Computed values

According to DFT (PBEsol), randomly placed Si atoms on Ir sites in IrSi (space group Pnma) (6.0 per 100 lattice sites, or 12% of the Ir sites) (remark: a cell changed shape, which a film might not allow) has a Fermi-level DOS per atom of 0.23 states/(eV atom).
According to r2SCAN meta-GGA, B on Mg's site next to a vacancy of O in MgO (space group Fm-3m) (charge +3, Cs symmetry, local vibrational mode: the 3rd highest of 4, mostly of atoms other than the defect's B) (remark: its lab check passed, but had no case like this) has a wave number within the harmonic approximation of 866 1/cm and a harmonic local-mode frequency with boron-10 substituted for the defect's boron-11 atom of 868 1/cm.
At the r²SCAN+rVV10//rev-vdW-DF2 level, Si3H8 adsorbed on Ru/Si-terminated CsCl-type RuSi(110) precovered with 1.2 dmbd per nm² (1.7 nm² cell, dmbd: 2,3-dimethylbutadiene) (remark: the same calculation in rev-vdW-DF2 missed its lab check on clean surfaces; an adsorbate has partly split; it may split as it lands) shows an adsorption energy E_ads (negative = bound) of -4.05 eV.
According to r²SCAN on r²SCAN+rVV10 geometries, an O atom (in C3H2CoNO4; bonded to N, and to 2 Ru of the surface) of reacted Co(CO)3(NO) (turned into C3HCoNO4 (with H from the slab, on H and Ru)) on H_fcc/Ru(0001) at θ_H = 1 (adsorption density 0.99 nm⁻²) (remark: other products may be lower) has a Bader atomic charge q(O) in the electronic ground state of -0.63 e, a QTAIM charge of O in the presence of the core hole, including the hole's charge of -0.46 e and a ΔN_Bader of the adsorbate (core-hole state minus ground state, overestimates charge transfer) of 0.75.